Calculated properties

additional boron atom in the amorphous W₅₀Si₂₀N₃₀ matrix, relaxation started from the biggest holes in the network, averaged over sites by r2SCAN (remark: a learned potential made the glass) → Bader charge of B (at rest) -0.40 e, Bader volume of B (at rest) 8.9 Å³, magnetic moment of B (at rest) 0 μB, distance from B to its nearest atom (at rest) 1.88 Å
adsorbate-free Ta (110) facet, B atom (in BH2; bonded to 2 H, and to 4 Ta of the surface) of the adsorbed product of the step BH3 → BH2* + H*, surface coverage 0.81 nm⁻² by r²SCAN on r²SCAN+rVV10 geometries (remark: the product may have lower forms) → Bader charge of B (ground state) 0.14 e, Bader charge of B (with the core hole, counting its charge) -1.04 e, adsorbate's gain of Bader electrons with the core hole (which overstates the charge transfer) 0.98
additional boron atom in the amorphous W₃₉Si₂₃N₃₈ matrix, relaxation started from the biggest holes in the network, averaged over sites by r2SCAN (remark: a learned potential made the glass) → Bader charge of B (at the easiest hop's saddle) 0.54 e, Bader volume of B (at the easiest hop's saddle) 7.6 Å³, magnetic moment of B (at the easiest hop's saddle) 0 μB, distance from B to its nearest atom (at the easiest hop's saddle) 1.44 Å
h-BN in P63/mmc, vacancy of N next to interstitial H, at the measured lattice, charge 0, atom: B with 1 H at 1.18 Å and 2 N at 1.43 Å, 1.2 Å from the defect by r2SCAN (remark: the vacancy's electrons may be shared out unevenly) → Bader charge of B (ground state) 2.09 e, change in the Bader charge of B (from the perfect crystal) -0.13 e